Calculated properties

When Co2 Pt1 (space group Cmcm) (collinear uudd ordering) is calculated with HSE06, the calculated band gap is 0.00 eV. We ran HSE06 on Ca2 H1 Sb1 (space group P4/nmm) and found that its calculated band gap is 0.99 eV. When Br1 Fe2 I5 (space group Cm) (lattice fixed to that of Ir2I5Br) is calculated with r²SCAN+rVV10, the calculated band gap is 0.37 eV. When Ni3Au2Zn3 (space group P-4m2) (-0.75% uniaxial strain along [001]) is calculated with WC, the calculated band gap is 0.00 eV. We ran PBEsol on Sr3HfGeO7 (space group I4mm) and found that its calculated band gap is 2.72 eV. When Cu4 Ge1 Si1 Te6 (space group Cm) (-2.4% (100) biaxial strain, out-of-plane dimension fixed) is calculated with PBEsol, the calculated band gap is 0.00 eV. We ran PBEsol on Cs2 Mg1 P2 Sn1 (space group P-4m2) and found that its calculated band gap is 0.00 eV. When A15 Mo3Pt (space group Pm-3n) is calculated with HSE06, the calculated band gap is 0.00 eV. As measured, it has a band gap of 0 eV (A15, a metal, no gap). We ran revM06 on C14H12F4I2N2 (space group P21/c) and found that its calculated band gap is 6.19 eV. When stannite Cu2HgSiTe4 (space group I-42m) (at 3 GPa) is calculated with evGW@r²SCAN, the calculated band gap is 0.65 eV. When In5P4Sb (space group I-4m2) is calculated with PBE0, the calculated band gap is 1.30 eV. We ran TASK on Ca1 Cl8 Mg1 Sr2 (space group Pmmm) and found that its calculated band gap is 7.15 eV. We ran AK13 on Hf2 Pt1 S8 Zr1 (space group P3m1) and found that its calculated band gap is 1.15 eV. When 6H-carborundum (space group P63mc) (initial space group P63mc) is calculated with HSE06, the calculated band gap is 2.94 eV. In experiments on it, the band gap is 3.03 eV (6H). When Cd1 Mg2 O4 Pb1 (space group Pmm2) is calculated with MS0, the calculated band gap is 1.39 eV. We ran WC on Au3 Zr1 (space group Pmmn) (under biaxial strain of +3% in the (010) plane) and found that its calculated band gap is 0.00 eV.